* monoclinic AlNbO4 (C2/m), V on Nb's site: r2SCAN with HSE06 band edges (remark: Its formation energy is below zero at every Fermi level, so either the crystal takes up this defect in bulk, or a competing phase that would limit it isn't listed) no. of unpaired e⁻ (charge +3) 1, no. of unpaired e⁻ (charge +2) 0.00, no. of unpaired e⁻ (charge +1) 1, no. of unpaired e⁻ (charge 0) 0.00, no. of unpaired e⁻ (charge -1) 1
* GaF3 (R-3c), interstitial Li: r2SCAN with HSE06 band edges (remark: further charges may be stable) no. of unpaired e⁻ (charge +1) 0.00, no. of unpaired e⁻ (charge 0) 1
* ordered PbZr0.75Ti0.25O3 (P1, triclinic), V_{Zr}, Wyckoff position 1a (0.14, 0.69, 0.37): r2SCAN with HSE06 band edges no. of unpaired e⁻ (charge +4) 0.00, no. of unpaired e⁻ (charge +1) 1, no. of unpaired e⁻ (charge -1) 1, no. of unpaired e⁻ (charge -2) 0.00, no. of unpaired e⁻ (charge -4) 0.00
* K6Si2O7 (P21/c), Cl on O's site, site 4e at 0.43 0.66 0.63: r2SCAN with HSE06 band edges no. of unpaired e⁻ (charge +1) 0.00, no. of unpaired e⁻ (charge 0) 1, no. of unpaired e⁻ (charge -1) 0.00
* M'-YTaO4 (P2/c, monoclinic), F_{O}, 4g site at (0.25, 0.08, 0.6): r2SCAN with HSE06 band edges (remark: further charges may be stable) no. of unpaired e⁻ (charge +1) 0.00, no. of unpaired e⁻ (charge 0) 1
* pre-perovskite PbTiO3 (I4/m, tetragonal), substitutional vanadium impurity at the titanium site: r2SCAN with HSE06 band edges no. of unpaired e⁻ (charge +1) 0.00, no. of unpaired e⁻ (charge 0) 1, no. of unpaired e⁻ (charge -1) 2
* SiSeS (P21/c, monoclinic), N_{Se}: r2SCAN+rVV10 with HSE06 band edges (remark: further charges may be stable) no. of unpaired e⁻ (charge 0) 1, no. of unpaired e⁻ (charge -1) 0.00
* Dy(IO3)3 (P21/c, monoclinic), Cl_{O}, Wyckoff position 4e at (0.37, 0.66, 0.05): r2SCAN with HSE06 band edges no. of unpaired e⁻ (charge +1) 0.00, no. of unpaired e⁻ (charge 0) 1, no. of unpaired e⁻ (charge -1) 0.00
* Ruddlesden-Popper Sr2TiO4 (I4/mmm, tetragonal), Li_{Sr}: r2SCAN with HSE06 band edges no. of unpaired e⁻ (charge +1) 0.00, no. of unpaired e⁻ (charge 0) 1, no. of unpaired e⁻ (charge -1) 0.00
* RbDyS2 (R-3m), N on S's site: r2SCAN+rVV10 with HSE06 band edges no. of unpaired e⁻ (charge +2) 1, no. of unpaired e⁻ (charge +1) 0.00, no. of unpaired e⁻ (charge 0) 1, no. of unpaired e⁻ (charge -1) 0.00
* Cs2Te3 (Cmc21, orthorhombic), Br_{Te}, site multiplicity 8, Wyckoff letter b, coordinates 0.25, 0.33, 0.85: r2SCAN+rVV10 with HSE06 band edges no. of unpaired e⁻ (charge +1) 0.00, no. of unpaired e⁻ (charge 0) 1, no. of unpaired e⁻ (charge -1) 0.00
* Ba2GaNbO6 (Fm-3m, cubic), La_{Ba}: r2SCAN with HSE06 band edges (remark: further charges may be stable) no. of unpaired e⁻ (charge +1) 0.00, no. of unpaired e⁻ (charge 0) 1
* BaTa2V2O11 (R-3m), Ba vacancy: r2SCAN with HSE06 band edges (remark: By its imaginary polar vibration the perfect crystal would distort at 0 K, and these numbers are for the undistorted form) no. of unpaired e⁻ (charge +1) 1, no. of unpaired e⁻ (charge 0) 0.00, no. of unpaired e⁻ (charge -2) 0.00
* Sr3Sc2O6 (I4/mmm, tetragonal), V_{O}, 8g site at (0, 0.5, 0.08): r2SCAN with HSE06 band edges (remark: further charges may be stable) no. of unpaired e⁻ (charge +2) 0.00, no. of unpaired e⁻ (charge +1) 1, no. of unpaired e⁻ (charge 0) 0.00
* C32H22F10N2O6 (P-1, triclinic), S_{F}, Wyckoff 2i, at 0.26 0.74 0.56 in direct coordinates: r2SCAN+rVV10 with HSE06 band edges no. of unpaired e⁻ (charge +1) 0.00, no. of unpaired e⁻ (charge 0) 1, no. of unpaired e⁻ (charge -1) 0.00
* CsKZrS3 (C2/c, monoclinic), N_{S}, 8f site, fractional coordinates 0.22, 0.04, 0.5: r2SCAN+rVV10 with HSE06 band edges no. of unpaired e⁻ (charge +3) 0.00, no. of unpaired e⁻ (charge +2) 1, no. of unpaired e⁻ (charge +1) 0.00, no. of unpaired e⁻ (charge 0) 1, no. of unpaired e⁻ (charge -1) 0.00